First-principles data

CaCuAsF (space group P4/nmm); r²SCAN; lattice parameter along the a axis: 3.793 angstrom; c: 9.083 angstrom; D_calc: 5.020 g/cc; nearest-neighbor distance averaged over all atoms: 2.383 angstrom; mean nearest-neighbour (NN) distance of calcium for a coordination number of 4: 2.318 angstrom
Ni3GeSe4 (100) surface (space group I-42m), 10.7-Å-thick slab; r²SCAN; nearest-neighbor distance averaged over all atoms: 2.298 angstrom; slab thickness d between the centres of the outermost atoms: 10.37 angstrom; closest atom–atom distance: 2.256 angstrom